Computed values

(111) face of bare rhodium, ordered monolayer of the sulfonic acid C8H18O3S (R-SO3H → RSO3* + ½ H2, R = octyl) by rev-vdW-DF2 (remark: this kind of calculation missed its lab check) → packing density with the lowest energy per molecule (out of 3.22, 4.02 and 4.6) 4.60 molecules/nm²
bare tetragonal SrTiO3(001), SrO-ended, ordered monolayer of the phosphonic acid C4H11O3P (R-PO(OH)2 → RPO3H* + H*, R = butyl, H* on a surface anion) by optB88-vdW on rev-vdW-DF2 geometries (remark: this kind of calculation missed its lab check; at one density or more, protons moved, so the layer isn't quite the equation's product; at one density or more, includes a rearrangement of the surface) → packing density with the lowest energy per molecule (out of 2.2, 3.3 and 4.95) 2.20 molecules/nm²
bare GaN(10-10) surface, ordered monolayer of the phosphonic acid C11H23O3P (R-PO(OH)2 → RPO3H* + H*, R = undec-10-enyl, H* on a surface anion) by rev-vdW-DF2 (remark: this kind of calculation missed its lab check; at one density or more, protons moved, so the layer isn't quite the equation's product) → packing density with the lowest energy per molecule (out of 2.43, 3.04 and 4.06) 3.04 molecules/nm²
adsorbate-free θ-phase TaN(0001) with Ta as the top layer, ordered monolayer of the amine C6H7N (R-NH2 → RNH2*, R = phenyl) by BEEF-vdW on rev-vdW-DF2 geometries (remark: this kind of calculation missed its lab check; at one density or more, a ring has leant over, and binds through its carbons) → packing density with the lowest energy per molecule (out of 3.36, 3.84 and 4.48) 3.36 molecules/nm²
pristine (001) facet of monoclinic-phase ZrO2, ordered monolayer of the amine C6H7N (R-NH2 → RNH2*, R = phenyl) by rev-vdW-DF2 (remark: this kind of calculation missed its lab check; at one density or more, includes a rearrangement of the surface) → packing density with the lowest energy per molecule (out of 2.48 and 3.73) 2.48 molecules/nm²
bare Ni(111), ordered monolayer of the carboxylic acid C12H24O2 (R-COOH → RCOO* + ½ H2, R = undecyl) by rev-vdW-DF2 (remark: this kind of calculation missed its lab check) → packing density with the lowest energy per molecule (out of 3.85, 4.81 and 5.5) 4.81 molecules/nm²
bare AlN(10-10) surface, ordered monolayer of the carboxylic acid C19H38O2 (R-COOH → RCOO* + H*, R = octadecyl, H* on a surface anion) by optB88-vdW on rev-vdW-DF2 geometries (remark: this kind of calculation missed its lab check) → packing density with the lowest energy per molecule (out of 2.59, 3.24 and 4.32) 3.24 molecules/nm²
rutile TiO2, clean (110) surface, ordered monolayer of the alcohol C10H5F17O (R-OH → RO* + H*, R = 1H,1H,2H,2H-perfluorodecyl, H* on a surface anion) by r2SCAN+rVV10 on rev-vdW-DF2 geometries (remark: this kind of calculation missed its lab check; sensitive to the slab's thickness; at one density or more, protons moved, so the layer isn't quite the equation's product) → packing density with the lowest energy per molecule (out of 2.09, 2.61 and 3.49) 2.09 molecules/nm²
bare ZnO(10-10) in the wurtzite structure, ordered monolayer of the carboxylic acid C5H10O2 (R-COOH → RCOO* + H*, R = butyl, H* on a surface anion) by optB88-vdW on rev-vdW-DF2 geometries (remark: this kind of calculation missed its lab check) → packing density with the lowest energy per molecule (out of 2.98, 3.98 and 4.47) 2.98 molecules/nm²
bare Ag(111), ordered monolayer of the thiol C12H23F3S (R-SH → RS* + ½ H2, R = 12,12,12-trifluorododecyl) by BEEF-vdW on rev-vdW-DF2 geometries (remark: this kind of calculation missed its lab check; without the metal adatoms that real thiolates bind) → packing density with the lowest energy per molecule (out of 3.47, 3.97 and 4.63) 3.47 molecules/nm²
unpassivated (0001) face of hexagonal La2O3, ordered monolayer of the carboxylic acid C13H26O2 (R-COOH → RCOO* + H*, R = dodecyl, H* on a surface anion) by r2SCAN+rVV10 on rev-vdW-DF2 geometries (remark: this kind of calculation missed its lab check; at one density or more, includes a rearrangement of the surface) → packing density with the lowest energy per molecule (out of 2.99, 3.74 and 4.99) 3.74 molecules/nm²
bare RuO2(110) surface, ordered monolayer of the carboxylic acid C19H38O2 (R-COOH → RCOO* + H*, R = octadecyl, H* on a surface anion) by BEEF-vdW on rev-vdW-DF2 geometries (remark: this kind of calculation missed its lab check; r2SCAN+rVV10's magnetism here may be an artefact; at one density or more, not every molecule is bonded to the surface; at one density or more, protons moved, so the layer isn't quite the equation's product; at one density or more, without spin, though the layer may be magnetic) → packing density with the lowest energy per molecule (out of 2.55, 3.4 and 5.1) 2.55 molecules/nm²
Ge(111):H (1 H per topmost Ge), ordered monolayer of the alkyne C20H38 (Ge-H* + R-C≡CH → Ge-CH=CHR*, R = octadecyl) by BEEF-vdW on rev-vdW-DF2 geometries (remark: this kind of calculation missed its lab check) → packing density with the lowest energy per molecule (out of 3.61 and 4.81) 4.81 molecules/nm²
(111) face of bare platinum, ordered monolayer of the carboxylic acid C7H6O2 (R-COOH → RCOO* + ½ H2, R = phenyl) by optB88-vdW on rev-vdW-DF2 geometries (remark: this kind of calculation missed its lab check) → packing density with the lowest energy per molecule (out of 3.75, 4.28 and 5) 5.00 molecules/nm²
(111) face of bare aluminum, ordered monolayer of the sulfonic acid C12H26O3S (R-SO3H → RSO3* + ½ H2, R = dodecyl) by optB88-vdW on rev-vdW-DF2 geometries (remark: this kind of calculation missed its lab check) → packing density with the lowest energy per molecule (out of 3.63, 4.15 and 4.84) 3.63 molecules/nm²
clean alpha-Al2O3 (1-102), ordered monolayer of the carboxylic acid C9H18O2 (R-COOH → RCOO* + H*, R = octyl, H* on a surface anion) by BEEF-vdW on rev-vdW-DF2 geometries (remark: this kind of calculation missed its lab check) → packing density with the lowest energy per molecule (out of 2.74 and 4.11) 4.11 molecules/nm²
(110) face of bare copper, ordered monolayer of the carboxylic acid C19H38O2 (R-COOH → RCOO* + ½ H2, R = octadecyl) by optB88-vdW on rev-vdW-DF2 geometries (remark: this kind of calculation missed its lab check) → packing density with the lowest energy per molecule (out of 3.72, 4.46 and 5.58) 4.46 molecules/nm²
diamond(111) surface whose top C atoms each carry one H, ordered monolayer of the alkyne C20H38 (C-H* + R-C≡CH → C-CH=CHR*, R = octadecyl) by optB88-vdW on rev-vdW-DF2 geometries (remark: this kind of calculation missed its lab check) → packing density with the lowest energy per molecule (out of 3.65, 4.56 and 5.21) 5.21 molecules/nm²
bare β-Ga2O3(010), ordered monolayer of the carboxylic acid C11H5F17O2 (R-COOH → RCOO* + H*, R = 1H,1H,2H,2H-perfluorodecyl, H* on a surface anion) by r2SCAN+rVV10 on rev-vdW-DF2 geometries (remark: this kind of calculation missed its lab check) → packing density with the lowest energy per molecule (out of 1.46 and 2.91) 1.46 molecules/nm²